amorphous InGaZnO4 of low density (5.24 g/cm³), O atom (bonded to 1 In, 1 Ga and 2 Zn at 1.85 to 2.11 Å), defect-free, quenched sample 1 / r²SCAN (remark: such values missed their lab check; a learned potential made the glass) / ¹⁷O C_Q: 3.03 MHz / η$_{Q}$: 0.58